DFT results

## F2NbS2 (P-1), calculated at 300 K
r2SCAN+rVV10 results
median phonon group velocity (heat-carrying modes, κ_max direction): 3.6 km s⁻¹
median lifetime of the phonons responsible for heat conduction along the easiest heat-flow direction: 17 ps

## Ag2GaS3 (Cc)
r2SCAN results
mean vibrational wavenumber of the Ag sublattice: 80 cm⁻¹
mean vibrational wavenumber of the Ga sublattice: 170 cm⁻¹
mean vibrational wavenumber of the S sublattice: 248 cm⁻¹

## B2Mg3MnO8 (C2/m), calculated at 300 K
r2SCAN+U results
lattice contribution to the thermal conductivity: 22 W/mK
phonon thermal conductivity of the isotopically pure crystal: 23 W/mK
κL at 100 nm grain size: 14 W/mK
phononic thermal diffusivity: 7.9 mm²/s
isochoric heat capacity per unit volume: 2.84 MJ/(m³ K)
heat-capacity-weighted anharmonic linewidth (% of frequency): 0.86

## kutnahorite (C2CaMnO6), calculated at 300 K
r2SCAN+U results
frequency at which the normalised accumulated lattice thermal conductivity reaches 50%: 79 cm⁻¹
frequency at which the normalised accumulated lattice thermal conductivity reaches 90%: 202 cm⁻¹

## Ag6F12Rh (R-3)
r2SCAN results
remark: without LO-TO splitting
top zone-centre optical mode: 518 cm⁻¹

## F8Mn2Sn (C2/m)
r2SCAN+U and HSE06 results
frequency of the strongest IR mode: 522 cm⁻¹
IIR of the strongest band: 476 km/mol
total infrared intensity: 2705 km/mol
ωLO,max: 660 cm⁻¹

## Ba2MoO5 (Pna2_1)
r2SCAN results
phonon frequency ω of the mode with the highest Raman intensity: 814 cm⁻¹
area percentage of the strongest Raman peak: 16
scattering efficiency of the strongest Raman line: 270 ×10⁻⁹ per cm per sr
Raman scattering efficiency integrated over the whole spectrum: 1700 ×10⁻⁹ per cm per sr
average electronic contribution to the dielectric constant: 4.29

## GaO4V (C2/m)
r2SCAN results
phonon frequency ω of the mode with the highest Raman intensity: 96 cm⁻¹
area percentage of the strongest Raman peak: 37
scattering efficiency of the strongest Raman line: 3800 ×10⁻⁹ per cm per sr
Raman scattering efficiency integrated over the whole spectrum: 10000 ×10⁻⁹ per cm per sr
average electronic contribution to the dielectric constant: 5.09